amorphous InGaZnO4 cooled from the melt at 3 K/ps, O atom (bonded to 1 In, 1 Ga and 1 Zn; 2.39 Å from the defect) at an O vacancy with one H 3.4 Å away (charge -1; as H on metal; the missing O was bonded to 2 Ga and 2 Zn; the metals nearest to the vacant site are Zn at 1.3 Å, Zn at 1.6 Å, Ga at 2.3 Å, In at 2.8 Å and Ga at 3.2 Å) / DFT-r2SCAN (remark: such values missed their lab check; a learned potential made the glass; it may ionize in a larger cell; metals trap two of the electrons, and in HSE06 such forms are almost never as stable as charge +1) / C_Q (e²qQ/h) of ¹⁷O -3.85 MHz / asymmetry η_Q of the quadrupole coupling tensor 0.30
(10-14) surface of CoCl2, reaction Co* + 2 Cl* + 2 Hdmae(g) → Co vacancy + Co(dmae)2(g) + 2 HCl(g) (dmae = 2-dimethylaminoethoxide) at a top Co atom (originally bonded to 5 Cl), A = 1.49 nm² per surface cell / RPBE//r²SCAN+rVV10 (remark: r2SCAN+rVV10 missed its lab check on which materials etch) / overall reaction energy per atom removed 1.24 eV
rutile GeO2, clean (110) surface, ordered monolayer of the carboxylic acid C7H6O2 (R-COOH → RCOO* + H*, R = phenyl, H* on a surface anion) / rev-vdW-DF2 (remark: not checked against measurements; sensitive to the slab's thickness; a small difference, which magnifies errors) / differential reaction energy per molecule from 2.80 to 3.74 molecules/nm² (negative = favorable) -1.9 eV / differential reaction energy per molecule from 3.74 to 4.20 molecules/nm² (negative = favorable) -1.3 eV
MgO (Fm-3m), Pd on Mg's site, charge +1, spin 1/2, about D4h symmetry, nucleus: Mg with 6 O at 2.07 to 2.20 Å, 4.24 Å from the atom with the most spin, mean of 4 alike / DFT-HSE06 / ²⁵Mg quadrupolar coupling constant C_Q 4.58 MHz / asymmetry of the EFG tensor 0.05 / integrated spin magnetization in the atom's Voronoi volume 0.002 electrons
hydroxylated monoclinic ZrO2(001), with 7.5 bridging OH per nm², band of the bend of OH bonded to two Zr (the highest in wavenumber of 4 such; one mode per cell) at the reacting site after the step O-H* + MoO2Cl2 → O-MoO2Cl* + HCl, 1.1 nm² cell / DFT-PBEsol (remark: not checked against measurements; the product may have lower forms) / infrared intensity I_⊥ (per cell, field perpendicular to the surface plane) 0.3 km/mol
α-quartz SiO2(10-10) with 7.6 vicinal silanols per nm², surface O atom (bonded to H and Si, and to B of the adsorbate; donating an H bond to O; 0.1 Å below the adsorbate-free surface's top heavy atom) beside intact adsorbed BCl3, coverage 0.76 per nm² / r²SCAN ΔSCF on r²SCAN+rVV10 geometries (remark: its lab check passed, but had no case like this) / O 1s binding energy (referenced to the vacuum level of the adsorbate-free surface, calibrated to one measured line) 539.67 eV / ΔBE(O 1s) vs. the substrate peak 1.55 eV / ΔBE_initial(O 1s) vs. substrate peak 1.56 eV / core-hole screening contribution to the O 1s BE shift relative to the substrate signal -0.01 eV
polar orthorhombic (Pca21) Hf0.5Zr0.5O2 with Tb on 12.5% of the cation sites and compensating vacancies on 3.12% of the O sites, stress-free, one quasi-random Hf14Zr14Tb4O62 cell, lowest unconstrained path found for polarization reversal in 32 formula units / HSE06 on r²SCAN+rVV10 geometries (remark: 4f levels left out) / computed band-gap energy (at the transition state) 4.96 eV
SiCl3N(CH3)2* dissociation into N(CH3)2* and SiCl3* on the Co/Si-terminated CoSi2(110) surface / r²SCAN+rVV10//rev-vdW-DF2 (remark: not checked against measurements) / reaction energy with each species adsorbed separately -1.12 eV
diffusion of O_i along the (131) twin interface in TiSi2 (Strukturbericht C54), a, b, c in order of increasing length / DFT-PBEsol (remark: not checked against measurements) / ΔE_seg (reference: same defect in bulk TiSi2, negative = segregation favored) -1.18 eV
the gas-phase dissociative electron attachment e⁻ + Ru(vtms)(CO)4 → Ru(vtms)(CO)3⁻ (rearranged) + CO, vtms: vinyltrimethylsilane / ωB97M-V//ωB97X-D3(BJ) (remark: not checked against measurements) / minimum energy thermochemically required for the reaction at 0 K -0.39 eV
the reaction SiH3SiH2* → SiH3* + SiH2* on Ru/Si-terminated CsCl-type RuSi(110) precovered with 8.2 Si per nm², 0.97 nm² cell / r²SCAN+rVV10//rev-vdW-DF2 (remark: the same calculation in rev-vdW-DF2 missed its lab check on clean surfaces' barriers; the clean surface's value is doubtful) / transition-state energy relative to that on the clean surface, both referenced to the gas phase 0.85 eV
α-Al2O3 (R-3c), pair made of a Ga dopant on an Al site and a Si dopant on an Al site, charge state +1 / DFT-r2SCAN / Bader atomic charge at a single O site (distance to defect centre: 0.8 Å) -1.62 e / Bader atomic charge at a single O site (distance to defect centre: 2.0 Å) -1.61 e / Bader atomic charge at a single Al site (distance to defect centre: 2.1 Å) 2.52 e / Bader atomic charge at a single O site (distance to defect centre: 2.1 Å) -1.57 e / Bader atomic charge at a single O site (distance to defect centre: 2.2 Å) -1.67 e / Bader atomic charge at a single O site (distance to defect centre: 2.5 Å) -1.67 e
Ta adatom on Al(110) / r²SCAN+rVV10 (remark: this method missed its lab check on barriers; the adatom is metastable, as it's lower once it enters or rearranges the surface; it may sink or react before it hops) / minimum activation energy for surface diffusion by hopping 2.500 eV
antipolar orthorhombic (Pbca) ZrO2 with Sr on 3.12% of the cation sites and Ta on 6.25% of the cation sites, stress-free, one quasi-random Zr29Ta2SrO64 cell / r²SCAN+rVV10 / unit-cell volume per cation site 33.75 Å3
a free-standing (101) film of 6 cation layers cut from anatase (I41/amd) TiO2, 2×1 cell, bare, doped with 1 Ca for Ti and 1 O vacancy per 39 Å² cell, dopants in the outermost cation layer / one-shot HSE06 on r²SCAN+rVV10 orbitals and geometries (remark: not checked against measurements; one-shot gaps come out too wide in this compound; the k-mesh can miss a band edge) / depth of the conduction band minimum below the vacuum level of the face near the dopants 2.73 eV / EA (far face) 4.23 eV / computed band-gap energy (counting any surface states) 4.12 eV
reaction IrCp(CO)2* → Ir(CO)2* + (Cp)* on Ir(111) precovered with 7.4 O per nm², lateral cell area: 1.61 nm² / r²SCAN+rVV10//rev-vdW-DF2 (remark: the same calculation in rev-vdW-DF2 missed its lab check on clean surfaces' barriers; the barrier may be far too high, as the path may not begin at the reactant's lowest pose; DFT didn't follow the whole path) / barrier height from the adsorbed reactant to the transition state 1.05 eV / E_TS − E(gas-phase reactant) -1.83 eV
Si3H8* + F* → SiH3SiH2SiH2* + HF* step on Si-terminated NbSi2(10-12) bearing a F precoverage of 16.3 atoms per nm², lateral cell area: 1.53 nm² / r²SCAN+rVV10//rev-vdW-DF2 (remark: the same calculation in rev-vdW-DF2 missed its lab check on clean surfaces' barriers; the layer has a lower arrangement that the search missed; the surface itself rearranges; the layer rearranges into a lower form than its reference; may include a further rebuilding of the surface; it binds differently on the clean surface; the clean surface's value is doubtful) / transition-state energy relative to that on the clean surface, both referenced to the gas phase 1.58 eV
IrO2 (P42/mnm), Ta dopant on an Ir site, chemical potentials bounded by the elemental phases or spontaneous vacancy formation, competing compounds not considered / optB86b-vdW on r²SCAN geometries (remark: not checked against measurements) / Ta impurity formation energy in the Ir-rich limit, referenced to bulk Ta -5.91 eV / Ta impurity formation energy in the O-rich limit, referenced to bulk Ta -8.75 eV
indium zinc oxide (amorphous, 1 In per 2 Zn), Zn atom (bonded to 5 O; 2.42 Å from the defect) at interstitial H (charge -1; as a hydroxyl; nearest metals Zn at 2.4 Å, Zn at 2.4 Å, Zn at 2.4 Å, Zn at 2.4 Å and In at 2.5 Å) / DFT-r2SCAN (remark: not checked against measurements; a learned potential made the glass; it may ionize in a larger cell; metals trap two of the electrons, and in HSE06 such forms are almost never as stable as charge +1; without the cell's charged background, about 0.2 eV higher per unit of positive charge; with the core hole its sign may differ) / Zn 1s binding energy shift in the initial-state approximation, relative to the Zn mean in the pristine film -0.53 eV / initial-state Zn 1s core-level binding energy shift relative to the same atom in the defect-free structure 0.03 eV
a single Ge adatom on bare WC(0001), ending in W / r²SCAN+rVV10 (remark: not checked against measurements) / adatom adsorption energy, E_ads = E(slab+atom) − E(slab) − E(atom) -4.714 eV
surface reaction CH3CH(CH3)OH(ads) → CH3CH(CH2)OH(ads) + H(ads) on Rh(111) precovered with 1.9 ethylcyclopentadienyl groups per nm², lateral cell area: 1.57 nm² / rev-vdW-DF2 / TS C···H distance (bond cleavage) 1.53 Å / abs(ν_imag) at the TS, rigid slab 959 cm-1 / Q_ads^TS (Bader, net) -0.09 e / ΔE_ZPE‡ for the forward reaction -0.17 eV
MeOH adsorbed on bare amorphous HfO2, molecularly adsorbed at 0.84 per nm² / r²SCAN+rVV10 (remark: one small patch, and a learned potential made the glass; at best metastable, as a reacted form is lower in r2SCAN+rVV10) / surface deformation energy 0.42 eV / deformation energy of the adsorbate 0.08 eV / interaction term of the adsorption energy, with adsorbate and surface in their deformed geometries -2.33 eV / E_ads,nl (nonlocal dispersion part of the adsorption energy) -0.22 eV / ΔE_ZPE on adsorption 0.06 eV / ω_max of the adsorbate (harmonic) 3166 cm-1
4H-SiC (P63mc), Mo interstitial defect, 4H polytype, charge state +1, S = 1/2, approximately C_3v symmetry / PBEsol on HSE06 geometries / total carbon spin population 0.32 electrons / total molybdenum spin population 0.51 electrons / total silicon spin population 0.17 electrons
one S atom on free-standing monolayer h-BN with a Stone-Wales defect, the relaxed defect's two sides differ, and one is called the upper, at its deepest site / HSE06-D3(BJ) on r²SCAN+rVV10 geometries (remark: bonds of the sheet break open; new bonds form within the sheet; the atom heals the defect) / computed electronic bandgap at the Gamma point (periodic sheet, 72 atoms) 4.45 eV
wurtzite GaN (P63mc), S on N's site next to a vacancy of N, charge +1, spin 1/2, about C1 symmetry / DD-PBE0 on HSE06 geometries / total gallium spin population 0.63 electrons / total nitrogen spin population 0.36 electrons / total sulfur spin population 0.00 electrons
formation of Cr(NH2O)(OH)Cl2 from CrO2Cl2 and NH3 via gas-phase addition / CCSD(T)//ωB97X-D3(BJ) (remark: not checked against measurements; part of the path wasn't followed, so the barrier may be higher; its basis overbinds saddles with such heavy atoms, so the barrier is probably too low) / TS enthalpy at 298 K vs. separated reactants (triplet path, step 1 of 2) 136.0 kJ/mol
H-containing Si vacancy near the interface of Si3N4 on (001) Si, 3.8 Å from interface 1 on the Si side / DFT-HSE06 (remark: one site in one model; the defect moves or rebonds away from this site; includes a wider rearrangement of the stack; the carrier is trapped on other atoms nearby; not checked against measurements) / E_b(H) at constant q = 0 (vs. free H atom, E_b > 0 means bound) 2.37 eV
exchange reaction CoCl2(g) + Zn(C2H5)2(g) → Co(C2H5)Cl(g) + Zn(C2H5)Cl(g) / collision-limit rate theory on ωB97M-V//ωB97X-D3(BJ) (remark: not checked against measurements; no saddle was found, and the real rate may be far lower; the pair may be trapped as a complex) / upper bound on log10 k_HPL at 100 °C (k in cm³/molecule/s) -9.8 / upper bound on log10 k_HPL at 200 °C (k in cm³/molecule/s) -9.7 / upper bound on log10 k_HPL at 300 °C (k in cm³/molecule/s) -9.6 / upper bound on log10 k_HPL at 400 °C (k in cm³/molecule/s) -9.5
diamond cubic Si, pair made of a substitutional Se dopant and a H interstitial defect, lowest formation energy configuration for each q / DFT-HSE06 (remark: a charge isn't stable at this strain) / strain-induced change in formation energy of the defect in charge state 0, most favourable orientation, (001) biaxial strain of -2% 60 meV / strain-induced change in formation energy of the defect in charge state 0, most favourable orientation, (001) biaxial strain of +2% -205 meV / E_form(ε = -1%) − E_form(ε = 0), uniaxial σ ∥ [110], q = 0, lowest-energy orientation 14 meV / E_form(ε = +1%) − E_form(ε = 0), uniaxial σ ∥ [110], q = 0, lowest-energy orientation -35 meV
Ge (Fd-3m), ordered alloy with O on 1 of 16 Ge sites, neutral Ge15O cell of symmetry Imm2, in shear on (111) along [11-2], other stresses relaxed / DFT-r2SCAN (remark: the cell distorts with no load, and only one orientation of that was followed) / Ge–Ge distance for the most elongated Ge–Ge neighbor pair under 17.5% shear strain 2.696 Å / Ge–Ge distance for the most elongated Ge–Ge neighbor pair under 21% shear strain 2.717 Å / Ge–Ge distance for the most elongated Ge–Ge neighbor pair under 24.5% shear strain 2.739 Å / Ge–Ge distance for the most elongated Ge–Ge neighbor pair under 28% shear strain 2.755 Å / Ge–Ge distance for the most elongated Ge–Ge neighbor pair under 31.5% shear strain 2.759 Å
the reactant complex of the gas-phase silylation Ni(acac)2 + SiH2Cl2 → Ni(SiHCl2)(acac) + Hacac, triplet; Hacac: acetylacetone (enol), acac: acetylacetonate / ωB97X-V / H–O distance (bond formed in the reaction) 2.67 Å / Mayer bond index of the H-O bond that the reaction creates 0.00
wurtzite AlN (P63mc), Si on Al's site next to a vacancy of N, net spin 0 μB at charge +2 and 1 μB at charge +1 / DFT-r2SCAN (remark: the pair isn't bound at some charges; from an extrapolated curve; such barriers missed their lab check, and real ones can be far lower) / classical electron capture barrier at charge +2 from the configuration coordinate diagram 0.62 eV